{"compound": "Ca₈Te₃SeCl₈", "space_group": "C2/m", "method": "HSE06", "calculated band gap E_g [eV]": 2.48}
{"compound": "Ga₄Ni₅Mn", "space_group": "P4/mmm", "method": "WC", "calculated band gap E_g [eV]": 0.00}
{"compound": "Ta₂Si", "space_group": "I4/mcm", "system": "+1.6% uniaxial strain along [100], other dimensions held", "method": "HISS", "calculated band gap E_g [eV]": 0.00, "measured": "unstrained Ta2Si (I4/mcm): band gap 0 eV (metallic, no gap)"}
{"compound": "Ta₆S", "space_group": "P1̄", "method": "MS1", "calculated band gap E_g [eV]": 0.00}
{"compound": "LaMg2Si2", "space_group": "P-3m1", "method": "PBEsol", "calculated band gap E_g [eV]": 0.00}
{"compound": "Pb₄Au₂La₃", "space_group": "C2/m", "method": "r2SCAN", "calculated band gap E_g [eV]": 0.00}
{"compound": "TiIn₂S₃", "space_group": "P2₁/m", "system": "on the lattice of In2TiSe3", "method": "HSE06", "calculated band gap E_g [eV]": 0.50}
{"compound": "TeSe₃O", "space_group": "P1", "system": "-1.5% biaxial strain in the (001) plane", "method": "DD-r2SCANH", "calculated band gap E_g [eV]": 1.56}
{"compound": "Cd₂RuZr₆", "space_group": "P6̄2m", "method": "HSE06", "calculated band gap E_g [eV]": 0.00}
{"compound": "ZrSnSe2S2", "space_group": "P-4", "system": "+0.8% biaxial strain in the (110) plane", "method": "PBEsol", "calculated band gap E_g [eV]": 0.96}
{"compound": "GaKGeO₄", "space_group": "I4̄", "system": "-2% uniaxial strain along [110]", "method": "HSE06", "calculated band gap E_g [eV]": 3.87}
{"compound": "Al₂NiPt₂Ru₃", "space_group": "P4/mmm", "method": "PBEsol", "calculated band gap E_g [eV]": 0.00}
{"compound": "Pt₂SnZrSe₈", "space_group": "P1", "system": "+2% biaxial strain in the (001) plane, other dimensions held", "method": "HSE06", "calculated band gap E_g [eV]": 1.16}
{"compound": "Al₄AgMgBa₂", "space_group": "C2/m", "system": "-1.6% uniaxial strain along [010]", "method": "r2SCAN", "calculated band gap E_g [eV]": 0.00}
{"compound": "C16H11ClO", "space_group": "P1", "system": "+1% biaxial strain in the (001) plane, other dimensions held", "method": "r2SCAN+D3(BJ)-ATM", "calculated band gap E_g [eV]": 2.42}
{"compound": "Pt10CuNi", "space_group": "P2/m", "method": "PBEsol", "calculated band gap E_g [eV]": 0.00}